{"formula": "an isolated pair of neutral Nb and Te atoms", "case": "lowest electronic state found", "xc": "scalar-relativistic r²SCAN", "E(HOMO) at a distance of 1.4 Å [eV]": -3.53, "E(HOMO) at a distance of 1.5 Å [eV]": -3.73, "E(HOMO) at a distance of 1.6 Å [eV]": -3.95, "E(HOMO) at a distance of 1.8 Å [eV]": -4.11, "E(HOMO) at a distance of 2 Å [eV]": -4.07, "E(HOMO) at a distance of 2.2 Å [eV]": -4.24}
{"formula": "GaAs", "sg": "F-43m", "case": "S on As's site at the Ga core of the Lomer edge dislocation, Burgers vector 1/2⟨110⟩, line along ⟨110⟩, glide plane (001), core structure: 5/7 ring, one defect per 16.0 Å of line", "xc": "HSE06 on r²SCAN geometries", "remark": "the same calculation in r2SCAN missed its lab check in Si; includes the potential of a charged line, which depends on the cell; the crystal between the cell's cores is strongly sheared", "E_b to the dislocation (E_b > 0 attractive), E_F − E_VBM = 0.28 eV [eV]": 1.10, "E_b to the dislocation (E_b > 0 attractive), E_F − E_VBM = 0.69 eV [eV]": 1.10}
{"formula": "individual Mo atom on an uncovered MgO(100) substrate", "xc": "transition-state theory on r²SCAN+rVV10", "remark": "this method missed its lab check on barriers; only a scale, as the barrier is under 3 kT", "hopping rate per path in the easiest direction at 400 °C [s⁻¹]": 6.2e+10}
{"formula": "baddeleyite-type HfO2", "case": "F_O–C_O complex, charge-state-specific ground-state geometry", "xc": "DFT (r2SCAN)", "remark": "its two charges lie on unlike sites or axes; not checked against measurements", "charge-state transition level (2+/−) referenced to the VBM [eV]": 1.96, "pressure coefficient of the (+2/-1) charge transition level with respect to the valence band edge [meV/GPa]": 13, "pressure coefficient of the depth of the (+2/-1) charge transition level below the conduction band edge [meV/GPa]": -7}
{"formula": "gas-phase reaction SiH3(iPr-amd) → SiH3 + iPr-amd", "case": "iPr-amd: N,N'-diisopropylacetamidinato", "xc": "PBE0-D3(BJ)", "shortest Si-N distance to the leaving group in the reactant geometry [Å]": 1.771, "longest Si-N bond length to the leaving ligand in the reactant [Å]": 2.461, "cumulative Wiberg-Mayer bond order of the leaving ligand to the remaining fragment": 0.91, "relaxed force constant of the breaking bond [N/m]": 323, "atoms-in-molecules (AIM) charge on the leaving ligand in the reactant [e]": -0.76, "unrelaxed electronic dissociation energy [kJ mol⁻¹]": 423}
{"formula": "one V atom on free-standing pristine monolayer GaSe", "case": "at the transition state for passing through", "xc": "r²SCAN+rVV10", "remark": "the highest hop lies on one face, not in the crossing", "atom–sheet distance, measured from the sheet's mid-plane [Å]": 4.21, "V Bader charge [e]": 0.56, "atomic moment of vanadium by Hirshfeld analysis [μ_B]": 3.97, "total spin moment M_tot [μ_B]": 5, "minimum V–Se distance [Å]": 2.58, "E_def of the sheet [eV]": 0.15}
{"formula": "Si(100)-(2×1) with H-Si-Si-H surface dimers", "case": "reaction Si-H* + AlCl3 → Si-AlCl2* + HCl (ligand exchange on a hydrogen-ended surface), 1.18 nm² slab cell", "xc": "transition-state theory on ωB97M-V//r²SCAN+rVV10", "remark": "not checked against measurements; the products lie above the transition state", "log10 of the reaction rate per free site in s⁻¹ from the gas at 1 Torr and 100 °C": -11.2, "log10 of the reaction rate per free site in s⁻¹ from the gas at 1 Torr and 200 °C": -8.4, "log10 of the reaction rate per free site in s⁻¹ from the gas at 1 Torr and 300 °C": -6.6, "log10 of the reaction rate per free site in s⁻¹ from the gas at 1 Torr and 400 °C": -5.2, "log10 of the rate constant in s⁻¹ from the adsorbed state at 100 °C": -9.6, "log10 of the rate constant in s⁻¹ from the adsorbed state at 200 °C": -4.8}
{"formula": "one N atom replacing one O atom in amorphous In-Zn oxide (In:Zn atomic ratio 1:2)", "case": "at an O site originally bonded to Zn at 1.93 Å, Zn at 2.07 Å, Zn at 2.07 Å, Zn at 2.15 Å, Zn at 2.16 Å", "xc": "DFT (r2SCAN)", "remark": "a learned potential made the glass; not checked against measurements, and a related check on crystals missed; a single hole may be bound too weakly; one site in one model", "effective U of the defect [eV]": 0.27}
{"formula": "reaction SiClN(C(CH3)(NCH3))(CH3)* → Me-amd* + SiCl* on Sc/Si-terminated ScSi(010) (axes c < a < b)", "case": "Me-amd: N,N'-dimethylacetamidinate", "xc": "RPBE//rev-vdW-DF2", "remark": "the program warned about an electronic state; the barrier may be far too high, as the path may not begin at the reactant's lowest pose; no saddle was found on the path; further bonds break past the saddle", "top of the proposed energy profile, referenced to the adsorbed reactant [eV]": 0.54}
{"formula": "InGaZnO4", "sg": "P2/m", "case": "Va_O–N_O complex, ordered cations, at the O sites with nearest neighbours 2 Ga + 2 Zn (d_avg = 1.99 Å) and 2 Ga + 2 Zn (d_avg = 1.99 Å), spin moment 1 μB in the +2 charge state and 0 μB in the +1 charge state, with the +2 state in a metastable geometry", "xc": "HSE06 + one-dimensional multiphonon theory", "remark": "the pair isn't bound at some charges; such values missed their lab check badly, and real capture can be far faster", "hole-capture cross section of the +1 charge state at room temperature, direct multiphonon process [cm²]": 1.4e-18, "hole-capture cross section of the +1 charge state at 150 K, direct multiphonon process [cm²]": 1.4e-19, "hole-capture cross section of the +1 charge state at 450 K, direct multiphonon process [cm²]": 4.2e-18, "hole capture coefficient C_p at room temperature by direct multiphonon capture, initial charge state +1 [cm³/s]": 1.2e-11, "E_a(σ_p) near 300 K, q = +1 before capture [eV]": 0.08}
{"formula": "t-phase ZrO2 (space group P42/nmc) with 3.12 cation% Lu and 3.12 cation% Ta", "case": "fully relaxed, single Zr30LuTaO64 SQS", "xc": "r²SCAN+rVV10", "remark": "not checked against measurements", "bulk modulus (Voigt–Reuss–Hill average) [GPa]": 193, "G_VRH [GPa]": 67}
{"formula": "CH2OH(ads) → CHOH(ads) + H(ads) on the Mo(110) surface", "xc": "rev-vdW-DF2", "transition-state C–H bond length for the bond being broken [Å]": 1.56, "TS imaginary mode frequency with a frozen slab (absolute value) [cm-1]": 1050, "net atomic Bader charges summed over the adsorbate in the transition state [e]": -0.79, "change in forward activation energy on including zero-point energy [eV]": -0.13}
{"formula": "amorphous In-Zn oxide (In:Zn = 5:1)", "case": "O atom (bonded to 4 In at 2.15 to 2.34 Å), defect-free, quenched sample 2", "xc": "DFT (r2SCAN)", "remark": "such values missed their lab check; a learned potential made the glass", "¹⁷O NMR quadrupolar coupling parameter C_Q [MHz]": 3.28, "EFG asymmetry parameter η": 0.35}
{"formula": "monoclinic (P21/c) HfO2 with Ba on 3.12% of the cation sites and compensating vacancies on 1.56% of the O sites", "case": "clamped to the polar phase's (111) plane at +1% biaxial strain, in its own lowest orientation, one quasi-random Hf31BaO63 cell", "xc": "r²SCAN+rVV10", "remark": "not checked against measurements", "shortest edge length of the pseudo-cubic unit cell [Å]": 4.924, "intermediate pseudocubic lattice parameter [Å]": 5.091, "maximum pseudocubic lattice parameter [Å]": 5.288}
{"formula": "α-Al2O3", "case": "H_i–Hf_Al complex, charge -1, C1 but nearly C3 symmetry, atom: the defect's H, with 1 Al, 1 Hf and 2 O as neighbours", "xc": "DFT (r2SCAN)", "ω_E (stiffest axis, all other atoms clamped) [cm-1]": 2354, "single-atom vibrational frequency along the axis of intermediate stiffness with all other atoms frozen [cm-1]": 1173, "lowest vibrational wavenumber from the single-atom partial Hessian (all other atoms frozen) [cm-1]": 1149}
{"formula": "3C-SiC", "sg": "F-43m", "case": "C_Si defect, 3C, q = 0, T_d", "xc": "HSE06 at r²SCAN's lattice", "interatomic distance d_C–C from the defect C, averaged over 4 adjacent C atoms [Å]": 1.670}
{"formula": "BPSG with an atomic ratio B:P:Si = 3:2:14 (modeled as Si28B6P4O75)", "case": "reaction P=O + H2O → P(OH)-OH of one molecule with one P=O bond, at one 1.45 Å bond picked as typical, with the attacked P bonded to O at 1.45, O at 1.57, O at 1.57 and O at 1.58 Å, and the double bond's O to P at 1.45 Å, the 2nd of 2 such", "xc": "PBE0-D3(BJ) on r²SCAN+rVV10 geometries", "remark": "not checked against measurements; the glass is a bond-switching model", "energy of the unreacted molecule adjacent to the bond vs. the isolated molecule and guest-free glass [eV]": -0.71}
{"formula": "reaction Mo((CH3)3CN)2(CH3NCH2)(N(CH3)2)* → Mo((CH3)3CN)2(N(CH3)2)* + CH3NCH2* on Si-terminated Mo3Si(110)", "xc": "r²SCAN+rVV10//rev-vdW-DF2", "remark": "the same calculation in rev-vdW-DF2 missed its lab check; the barrier may be too low, as DFT didn't follow the whole path", "energy barrier for the surface reaction from the adsorbed initial state [eV]": 0.38}
{"formula": "SrIn", "sg": "Fdd2", "case": "at the r2SCAN equilibrium geometry, lattice constants ordered c < a < b", "xc": "PBEsol + Boltzmann transport with a constant relaxation time", "remark": "the same calculation in r2SCAN missed its lab check on Hall coefficients for a constant mean free path; so anisotropic that a polycrystal's value can lie far from the mean", "ordinary Hall coefficient R_0 at 295 K in a weak field parallel to a (negative for electron-like carriers) [×10⁻¹⁰ m³/C]": -10.7, "ordinary low-field Hall coefficient R_H for B ∥ b at 295 K (negative for electrons) [×10⁻¹⁰ m³/C]": 2.66, "low-field ordinary Hall coefficient R_H at 295 K for B ∥ c [×10⁻¹⁰ m³/C]": -36.1, "direction-averaged ordinary low-field Hall coefficient R_H at 295 K (negative for electrons) [×10⁻¹⁰ m³/C]": -14.7}
{"formula": "Ag at the coincidence heterointerface of Cu(111) on Si-terminated 3C-SiC(111)", "case": "1 solute per 0.72 nm², 13:9 surface unit cell match, twist angle 13.9°, SiC strain -1.4% and -1.4%", "xc": "DFT (r2SCAN)", "remark": "this method missed its lab check; an idealized interface, with no sites tried inside the SiC; the conductor would break within itself first; includes a transfer of charge that parted faces wouldn't have", "change in Griffith work of interfacial separation per solute atom (Rice-Wang, negative if embrittling), solute on the SiC fracture surface [eV]": -0.37, "solute effect on work of separation, ΔW_sep per unit area, solute on the SiC cleavage surface [J/m2]": -0.08}
{"formula": "amorphous indium gallium zinc oxide with an atomic ratio of In:Ga:Zn = 2:1:1", "case": "O atom (bonded to 1 In, 1 Ga and 1 Zn; 2.95 Å from the defect) at interstitial H (charge -1; as a hydroxyl; nearest metals Zn at 2.5 Å, Zn at 2.6 Å, Ga at 2.7 Å, In at 2.8 Å and Ga at 3.0 Å)", "xc": "DFT (r2SCAN)", "remark": "such values missed their lab check; a learned potential made the glass; the structure isn't a minimum in HSE06; metals trap two of the electrons, and in HSE06 such forms are almost never as stable as charge +1; includes a lasting rearrangement of the glass", "¹⁷O NMR quadrupolar coupling parameter C_Q [MHz]": 3.99, "EFG asymmetry parameter η": 0.44}
{"formula": "aqueous cleavage of the Si-O bond of Si(CH3)2-O in the ring Si(CH3)2O(SiH2O)2 (a cluster model of a low-k organosilicate) by water", "case": "direct mechanism in pure water, no adduct, 3 extra explicit H2O", "xc": "PBE0-D3(BJ)/SMD//B3LYP-D4", "remark": "this method missed its lab check", "relative Gibbs energy of the pre-reactive complex (25 °C, separated reactants as zero) [kJ mol⁻¹]": 24.7, "transition-state free energy relative to infinitely separated reactants at 25 °C (new Si–O bond forms as old Si–O bond breaks, with 4 H transfers) [kJ mol⁻¹]": 130.7, "Gibbs energy ΔG of the post-reactive complex relative to the reactants at infinite separation (25 °C) [kJ mol⁻¹]": 6.0}
{"formula": "amorphous SiO2 with 4.1 F per nm²", "case": "reaction HfCp(NMe2)3 → Hf(C5H5)(NMe2)2* + NMe2* (opening one of the surface's Si-O bonds; HfCp(NMe2)3 = (cyclopentadienyl)tris(dimethylamido)hafnium), 1.45 nm² cell, gas at 10 Pa", "xc": "transition-state theory on r²SCAN+rVV10", "remark": "this method missed its lab check on sticking probabilities; one patch of a glass that a learned potential made; the slab has a lower form; with estimated vibrations", "log10 of the prefactor of the reaction from the adsorbed state in s⁻¹ at 250 °C": 13.1, "log10 of the surface reaction rate constant relative to the adsorbed state, k in s⁻¹, T = 250 °C": 12.9}
{"formula": "amorphous indium gallium zinc oxide with an atomic ratio of In:Ga:Zn = 1:1:2", "case": "O atom (bonded to 1 Ga and 3 Zn; 3.00 Å from the defect) at interstitial H (charge -1; as a hydroxyl; nearest metals Zn at 2.5 Å, In at 2.6 Å, Zn at 2.6 Å, Zn at 2.9 Å and Zn at 3.0 Å)", "xc": "DFT (r2SCAN)", "remark": "such values missed their lab check; a learned potential made the glass; it may ionize in a larger cell; metals trap two of the electrons, and in HSE06 such forms are almost never as stable as charge +1; includes a lasting rearrangement of the glass", "¹⁷O NMR quadrupolar coupling parameter C_Q [MHz]": -1.01, "EFG asymmetry parameter η": 0.74}